amorphous ZrO2 covered by AgV
functional: r2SCAN
remark: a learned potential made the glass
Φm,vac (separated metal slab): 3.95 eV
unrelaxed work of adhesion: 1.14 J m-2

In3Sn on amorphous Al2O3
functional: r2SCAN
remark: a learned potential made the glass
Φm,vac (separated metal slab): 3.96 eV
unrelaxed work of adhesion: 0.442 J m-2

Pd3Au on amorphous ZrO2
functional: r2SCAN
remark: a learned potential made the glass
Φm,vac (separated metal slab): 5.09 eV
unrelaxed work of adhesion: 1.01 J m-2

amorphous HfSiO4 covered by Hf3Cr
functional: r2SCAN
remark: a learned potential made the glass
Φm,vac (separated metal slab): 3.46 eV
unrelaxed work of adhesion: 2.56 J m-2

PtSi on amorphous HfO2
functional: r2SCAN
remark: a learned potential made the glass
Φm,vac (separated metal slab): 4.85 eV
unrelaxed work of adhesion: 2.17 J m-2

Mn on amorphous HfO2
functional: r2SCAN
remark: a learned potential made the glass
Φm,vac (separated metal slab): 4.33 eV
unrelaxed work of adhesion: 3.12 J m-2

amorphous Al2O3 covered by Co3Ir
functional: r2SCAN
remark: a learned potential made the glass
Φm,vac (separated metal slab): 4.45 eV
unrelaxed work of adhesion: 1.81 J m-2

amorphous ZrO2 covered by InPt
functional: r2SCAN
remark: a learned potential made the glass
Φm,vac (separated metal slab): 4.20 eV
unrelaxed work of adhesion: 0.841 J m-2

amorphous HfO2 covered by Zr3W
functional: r2SCAN
remark: a learned potential made the glass
Φm,vac (separated metal slab): 3.39 eV
unrelaxed work of adhesion: 3.61 J m-2

amorphous Al2O3 covered by Ta3Tl
functional: r2SCAN
remark: a learned potential made the glass
Φm,vac (separated metal slab): 4.15 eV
unrelaxed work of adhesion: 1.10 J m-2

amorphous ZrO2 covered by Ti3Ga
functional: r2SCAN
remark: a learned potential made the glass
Φm,vac (separated metal slab): 3.58 eV
unrelaxed work of adhesion: 4.07 J m-2

amorphous HfO2 covered by Os3Hf
functional: r2SCAN
remark: a learned potential made the glass
Φm,vac (separated metal slab): 3.79 eV
unrelaxed work of adhesion: 3.42 J m-2